DFT results

At the r2SCAN+rVV10 level, ordered GeSe0.75Te0.25 [Pm, monoclinic] shows a minimum first-shell coordination distance d_min of Se of 2.537 Å and a distance from selenium to the furthest atom in its first coordination sphere of 2.585 Å.
According to SevenNet-0 (machine-learned potential), SiC2N4 [Pn-3m, cubic] (+3.6% biaxial strain in the (111) plane) has a strain energy of -7.538 meV atom⁻¹ and an average in-plane normal stress (+ tensile, − compressive) of 1.597 GPa.
According to HSE, Nb2TaAu2 [I4/mmm, tetragonal] has a lowest q = 0 optical phonon frequency ν_opt (minus sign if imaginary) of 97.44 1/cm.
At the r²SCAN level, Ag3Cu3Sn2 [R3m] (at 3 GPa) shows an average volume per atom of 16 Å³/atom.
According to r²SCAN, CsBe4As2P [C2/m, monoclinic] has a heat of formation of -0.3 eV atom⁻¹.
At the GGA-PBEsol level, V5MnOs4 [P4/mmm, tetragonal] shows a DOS near EF (about ±0.2 eV) of 1.140 states/eV per atom, a Voigt–Reuss–Hill shear modulus of 124.3 GPa, an E_VRH of 328.4 GPa, an elastic tensor component C11 of 460.1 GPa, an elastic tensor component C12 of 216.3 GPa and an elastic tensor component C13 of 238.3 GPa.
At the TPSS level, omega-titanium (-0.5% uniaxial strain along [0001]) shows an avg. Fermi velocity vF of 2.177 10⁵ m/s, a strain energy of 0.244 meV atom⁻¹ and a uniaxial stress (tension positive) of -1.285 GPa.
According to vdW-DF-cx, TaCo3 [P63/mmc, hexagonal] has a DOS near EF (about ±0.2 eV) of 0.956 states/eV per atom.